DFT results

GGA-PBEsol gives LaNbSe4 (I41/a) a formation enthalpy of -1.06 eV atom⁻¹.